Calculations on the 96 O atoms in melt-quenched amorphous InGaZnO4 (quench rate 3 K/ps) (sample 3, generated by quenching, no defect introduced) with LAK on r²SCAN geometries (remark: such values missed their lab check; a learned potential made the glass) yield a mean absolute C_Q(¹⁷O) (all sites) of 3.43 MHz, a mean absolute ¹⁷O quadrupolar coupling constant C_Q over the 44 sites coordinated by 3 metal atoms of 4.31 MHz and a mean absolute ¹⁷O quadrupolar coupling constant C_Q over the 52 sites coordinated by 4 metal atoms of 2.68 MHz.